Benchmark for ZnSO4·7H2O (P212121)

Formation energy
- measured: -735.6 kcal/mol for ZnSO4(H2O)7, or -1.181 eV/atom (formation enthalpy, goslarite, 298 K)
- measured: -735.79 kcal/mol for ZnSO4(H2O)7, or -1.1817 eV/atom (formation enthalpy, 298 K)
- measured: -3077.8 kJ/mol for ZnSO4(H2O)7, or -1.1815 eV/atom (formation enthalpy, 298 K)
- calculated, MS2: -1.087 eV/atom
- calculated, B3LYP: -1.134 eV/atom
- calculated, RPBE: -1.004 eV/atom
- calculated, HSE06+D3: -1.204 eV/atom
- calculated, SCAN: -1.194 eV/atom
- calculated, LAK: -1.207 eV/atom
- calculated, r²SCANh: -1.19 eV/atom
- calculated, r²SCAN: -1.175 eV/atom
- calculated, PBE0: -1.176 eV/atom
- calculated, optB86b-vdW: -1.149 eV/atom
- calculated, PBE: -1.122 eV/atom
- calculated, rVV10: -1.159 eV/atom
- calculated, LDA: -1.404 eV/atom
- calculated, PBEsol: -1.215 eV/atom